| compound | space group | system | method | remark | result |
|---|---|---|---|---|---|
| wurtzite aluminum nitride | - | Zr-H pair ($\mathrm{Zr_{Al}}$–$\mathrm{H_{i}}$), charge +1, spin 1/2, about Cs symmetry, nucleus: N with 3 Al at 1.90 to 1.92 Å and 1 Zr at 2.09 Å, 2.19 Å from the atom with the most spin | PBEsol on HSE06 geometries | this charge is never the stable one | isotropic ¹⁴N hyperfine coupling a 5.22 MHz; axial ¹⁴N hyperfine coupling b (A∥ = a + 2b) 2.84 MHz; quadrupole coupling eQVzz/h of ¹⁴N -0.76 MHz; net spin on the atom (in its Voronoi cell) 0.052 electrons |
| F on O's site in amorphous In2O3 | - | at an O site originally bonded to In at 2.12 Å, In at 2.12 Å, In at 2.18 Å, In at 2.25 Å | HSE | a learned potential made the glass; not checked against measurements; one site in one model; one of its charges may have a lower form; the ion has left its site, so it's more like an interstitial near a neutral vacancy | transition level below conduction band (+1/-1) -1.60 eV |
| Al diffusion along the Σ3(112)[1-10] symmetric tilt GB in bcc Mo | - | - | RPBE | the same calculation in r2SCAN missed its lab check | segregation energy from its most stable site in bulk Mo (negative if bound) -0.02 eV |
| reaction Ni(EtCp)2(g) + 28 N2O(g) → Ni(s) + 14 CO2(g) + 9 H2(g) + 28 N2(g) | - | - | rev-vdW-DF2 | this method missed its lab check, putting depositions too far uphill | electronic reaction energy -63.01 eV; reaction free energy with each gas at 1 bar (200 °C) -80.35 eV; reaction free energy with each gas at 1 bar (300 °C) -83.37 eV; reaction free energy with each gas at 1 bar (400 °C) -86.47 eV |
| *CH$_3$CH$_2$OH → *CH$_3$CHOH + *H on CH$_2$CHCHCH$_2$*-precovered Ru(0001), 2.0 CH$_2$CHCHCH$_2$* nm⁻² | - | periodic surface cell of 1.02 square nanometres | rev-vdW-DF2 | this method missed its lab check on clean surfaces' barriers; any barrier to entering the layer is left out | energy of the transition state relative to the gas-phase reactant 0.10 eV |
| hydroxylated h-La$_2$O$_3$(0001) with 10.0 OH nm⁻² | - | N atom (in C8H20N2OTa; bonded to C and Ta; accepting an H bond from O) of the adsorbed product of the step O-Ta(NtBu)(NEt2)2* + H2O → O-Ta(NtBu)(NEt2)(OH)* + HNEt2 (earlier: Ta(NtBu)(NEt2)3 binds at O-H and loses NEt2 as HNEt2), surface coverage 0.83 nm⁻² | r2SCAN ΔSCF on r2SCAN+rVV10 geometries | its lab check passed, but had no case like this; one of several forms of this termination; the surface is metastable, as it has a lower form; the product may have lower forms; a little less sure, as it converged slowly | core-level N 1s binding energy (from the vacuum level of the adsorbate-free surface, calibrated to one measured line) 399.86 eV |
| (10-14) surface of CoCl$_2$ with one extra CoCl$_2$ unit | - | reaction Co(Me2amd)* + Cl* → CoCl(Me2amd)(g) (Me2amd = N,N'-dimethylacetamidinate) at the added Co atom (originally bonded to 4 Cl), in-plane supercell area: 1.49 nm2 | rev-vdW-DF2//r2SCAN+rVV10 | not checked against measurements; another spin state is close in energy | desorption energy of the etch product 1.92 eV |
| otherwise clean InP(001)-2×4 with mixed dimers | - | reaction AsH2C(CH3)3(g) + Cl* → AsHC(CH3)3* + HCl(g) (exchange with a surface group; the molecule's H atom bonds to the surface group's Cl atom, and the rest of the molecule stays on the surface) at a surface In atom, a neighbouring P bears H, 2.77 nm² cell | HSE06-D3(BJ)//r2SCAN+rVV10 | not checked against measurements | adsorption energy before reaction (negative if bound) -1.14 eV; reaction energy (from the separated reactants to the separated products) 0.78 eV; reaction energy (from the separated reactants to the adsorbed products, before desorption) 0.55 eV; desorption energy of the gaseous product 0.23 eV |
| 4H-silicon carbide | - | B-Be pair ($\mathrm{B_{C}}$–$\mathrm{Be_{Si}}$), 4H polytype, charge 0, spin 1/2, on the hexagonal site of Si and the quasi-cubic site of C, about Cs symmetry, nucleus: C with 4 Si at 1.87 to 1.90 Å, 3.12 Å from the atom with the most spin, mean of 2 alike | HSE | this charge is never the stable one; probably depends on the cell's size | principal ¹³C hyperfine value (smallest in size) -1.22 MHz; principal ¹³C hyperfine value (middle in size) -1.40 MHz; principal ¹³C hyperfine value (largest in size) 12.6 MHz; core-polarization part of the isotropic ¹³C hyperfine coupling -5.26 MHz |
| InGaZnO4 (R3m) with Br on 1.56% of the O sites (7.7×10²⁰ cm⁻³) | - | crystal with Ga and Zn in separate layers, periodic array of neutral dopants, site beside 1 Ga and 3 Zn, at the undoped r2SCAN lattice, no spin-orbit coupling | r²SCAN | not checked against measurements | Fermi level above the conduction band edge 1.009 eV |
| pristine GaSb(110) | - | etch step *SbH + HCl(g) → Cl (on 1 Ga) + *SbH-H (HCl splitting its H-Cl bond; once the site has reacted with 1 HCl), lateral cell size: 1.58 nm² | RPBE//r2SCAN+rVV10 | not checked against measurements | adsorption energy before reaction (negative if bound) -0.10 eV; reaction energy (from the separated reactants to the product) 0.00 eV |
| amorphous indium-zinc oxide (2:1 In:Zn) | - | O atom (bonded to 3 In and 1 Zn; 2.77 Å from the defect) at an O vacancy holding one H (charge -1; as H on metal; the missing O was bonded to 2 In and 2 Zn; nearest metals Zn at 2.1 Å, Zn at 2.2 Å, In at 2.5 Å, In at 2.5 Å and In at 3.2 Å) | r²SCAN | such values missed their lab check; a learned potential made the glass; the structure isn't a minimum in HSE06; it may ionize in a larger cell; metals trap two of the electrons, and in HSE06 such forms are almost never as stable as charge +1; includes a lasting rearrangement of the glass | quadrupole coupling C_Q of ¹⁷O 2.28 MHz; field-gradient asymmetry η 0.67 |
| beta-Ga2O3 | C2/m | Au on Ga's site, charge -1, spin 1/2, on the Ga site with 6 O at a mean 2.00 Å, about C1 symmetry, nucleus: O with 3 Ga at 1.85 to 2.05 Å and 1 Au at 2.25 Å, 2.25 Å from the atom with the most spin | HSE | - | isotropic ¹⁷O hyperfine coupling a -62.3 MHz; axial ¹⁷O hyperfine coupling b (A∥ = a + 2b) -15.4 MHz; quadrupole coupling eQVzz/h of ¹⁷O -2.57 MHz; field-gradient asymmetry η 0.37; net spin on the atom (in its Voronoi cell) 0.091 electrons; net s spin on the atom (in its PAW sphere) 0.007 electrons |
| the gas-phase protolysis WO2Cl2 + CH3CH(CH3)OH → WO2(CH3CH(CH3)O)Cl + HCl | - | - | transition-state theory with Eckart tunneling on CCSD(T)//ωB97X-D3(BJ) | the same calculation in ωB97M-V missed its lab check on rates; its basis overbinds saddles with such heavy atoms, so the barrier is probably too low | log10 of the rate constant in cm³ molecule⁻¹ s⁻¹ (100 °C, high-pressure limit) -16.5; log10 of the rate constant in cm³ molecule⁻¹ s⁻¹ (200 °C, high-pressure limit) -16.3; log10 of the rate constant in cm³ molecule⁻¹ s⁻¹ (300 °C, high-pressure limit) -16.2; log10 of the rate constant in cm³ molecule⁻¹ s⁻¹ (400 °C, high-pressure limit) -16.0 |
| anatase TiO2 | I41/amd | Y on Ti's site, net spin 1 μB at charge 0 and 0 μB at charge -1 | HSE | the same atoms are lower as another defect; from an extrapolated curve; such barriers missed their lab check, and real ones can be far lower | Marcus capture barrier (electron capture at charge 0) 0.27 eV |
| splitting of surface-bound SiHN(C(CH$_3$)(NCH$_3$))(CH$_3$) into surface-bound SiN(C(CH$_3$)(NCH$_3$))(CH$_3$) and one hydrogen adatom on the CoSi$_2$(110) face terminated by both cobalt and silicon | - | - | RPBE//rev-vdW-DF2 | - | activation barrier from the adsorbed reactant 0.98 eV |
| zinc-blende gallium(III) phosphide | - | Cu substitutional on Ga, charge -1, spin 1/2, about C1 symmetry, nucleus: Cu with 4 P at 2.29 to 2.30 Å, part of the defect and with the most spin | DD-PBE0 on HSE06 geometries | transition-metal guests' couplings missed their lab check; much of the isotropic part may be the PAW potential's error; the orbital term is left out, and may be large | isotropic ⁶³Cu hyperfine coupling a -82.4 MHz |
| CH$_2$CHCH(CH$_2$)O* → CH$_2$CCH(CH$_2$)O* + H* on Rh(100) | - | - | r2SCAN+rVV10//rev-vdW-DF2 | the same calculation in rev-vdW-DF2 missed its lab check | activation barrier from the adsorbed reactant 0.73 eV |
| Pt$_2$Al$_3$ | P-3m1, trigonal | N at a vacancy of Pt near Pt on Al's site, replacing a single Al atom at Wyckoff position 2d | LAK + defect scattering theory | not checked against measurements | residual resistivity in the dilute limit (averaged over directions) 54.9 μΩ cm per at.% |
| clean InAs(001) with the β2(2×4) reconstruction | - | reaction GaCl3(g) → GaCl2* + Cl* (dissociative adsorption; GaCl2 goes to the As atom and Cl to the In atom) at a threefold atom at the trench's edge and the dimer atom that it bears (bare In and bare As), 2.96 nm² simulation cell | RPBE//r2SCAN+rVV10 | r2SCAN+rVV10 missed its lab check on barriers; a lower path may exist | activation barrier (from the adsorbed state) 0.63 eV; transition-state energy (relative to the separated reactants) -0.12 eV; reverse barrier 0.06 eV |
| InGaZnO$_4$ in a low-density amorphous state at 5.53 g/cm³ | - | O atom (bonded to 1 In, 1 Ga and 2 Zn; 3.31 Å from the defect) at an O vacancy holding two H (charge 0; as two H on metals; the missing O was bonded to 3 In and 1 Ga; nearest metals Ga at 1.9 Å, In at 2.3 Å, In at 2.4 Å, In at 2.8 Å and Zn at 3.3 Å) | r²SCAN | such values missed their lab check; a learned potential made the glass; includes a lasting rearrangement of the glass | quadrupole coupling C_Q of ¹⁷O 3.57 MHz; field-gradient asymmetry η 0.41 |
| gas-phase protolysis TaCp(CO)4 + N$_2$H$_4$ → Ta(NH$_2$NH)(CO)$_4$ + CpH | - | - | ωB97X-D3(BJ) | - | reaction entropy at 298 K and 1 bar 10.6 J/(mol K); zero-point contribution to the reaction enthalpy -4.6 kJ/mol |
| a single Bi adatom on Au(111) | - | - | RPBE | the same calculation in r2SCAN+rVV10 missed its lab check on barriers | hopping diffusion barrier in the easiest direction 0.151 eV |
| diamond-cubic germanium | Fd-3m, cubic | substitutional Nb | r²SCAN | - | displacement of the Nb atom from the lattice site (charge 0) 0.24 Å; displacement of the Nb atom from the lattice site (charge -1) 0.11 Å |
| amorphous HfO$_2$ film on amorphous In$_2$O$_3$ | - | O atom (bonded to 1 Al at 1.84 Å, 1 In at 2.11 Å and 1 Hf at 2.14 Å; bonded to the added Al; 1.4 Å into the amorphous In2O3 from the interface) at Al on In's site with added H (charge +1; 3.5 Å into the amorphous In2O3 from the interface) in a stack | HSE | one small model of the interface; includes a wider rearrangement of the stack | intrinsic-atomic-orbital (IAO) charge of O (ground state) -0.82 e |
| C-type yttria | - | Ni substitutional on Y, Y site in a shell of 6 O, mean radius 2.28 Å, charge states 0 and -1 with net moments of 1 μB and 2 μB respectively | r2SCAN + one-dimensional multiphonon theory with HSE06 coupling | the carrier changes its orbital on the way; the host also self-traps holes; from an extrapolated curve; near or past the s-wave limit, so it only shows fast capture; such values missed their lab check badly, and real capture can be far faster | direct multiphonon capture cross-section at 300 K (hole capture at charge -1) 1.9e-14 cm² |
| IrSi (iridium monosilicide) | Pnma, orthorhombic | vacancy-mediated Mn diffusion, Ir-substitutional, in a pair with V_Ir, axes chosen so that c > a > b | r²SCAN | not checked against measurements; activation energies built on it missed their lab check | migration barrier (along [010]) 2.55 eV; upper bound on the migration barrier (in all three dimensions) 3.11 eV; top of the highest hop in which the guest moves (above the lowest guest-vacancy pair) 2.54 eV |
| quartz (silicon dioxide) | P3$_2$21, trigonal | Pb substitutional on Si, charge -1, spin 1/2, about C1 symmetry, nucleus: O with 1 Si at 1.58 Å and 1 Pb at 2.13 Å, 2.13 Å from the atom with the most spin | DD-PBE0 on HSE06 geometries | the sign means little, as η is near 1 | quadrupole coupling eQVzz/h of ¹⁷O 4.22 MHz |
| the gas-phase insertion W(CH3)6 + SiF2 → W(SiF2CH3)(CH3)5 | - | - | PW6B95-D3(BJ)//ωB97X-D3(BJ) (ωB97X-V for some structures) | the same calculation in ωB97M-V missed its lab check on activation energies | activation enthalpy at 298 K (from separated reactants, singlet path) -7.4 kJ/mol |
| gas-phase dissociative ionization e⁻ + SiMe2(SMe) → SiMe2 + SMe⁺ (rearranged) + 2 e⁻ | - | - | B2GP-PLYP-D3(BJ)//ωB97X-D3(BJ) | not checked against measurements | thermochemical threshold energy at 0 K 10.64 eV |
| gaseous Ta(NH2)2 | - | name: diamidotantalum | binary-encounter-Bethe (BEB) theory on Hartree-Fock orbitals with an ωB97M-V threshold | not checked against measurements | total electron-impact ionization cross section at 8 eV 0.464 Å² |
| non-crystalline In–Ga–Zn oxide with [In]:[Ga]:[Zn] = 1:1:2 | - | O atom (bonded to 2 Ga and 1 Zn; 3.07 Å from the defect) at interstitial H (charge -1; as H on metal; nearest metals Zn at 1.6 Å, Ga at 1.7 Å, Ga at 3.5 Å, In at 3.5 Å and In at 3.6 Å) | LAK on r2SCAN geometries | such values missed their lab check; a learned potential made the glass; usually not the lowest form at this charge | quadrupole coupling C_Q of ¹⁷O 5.17 MHz |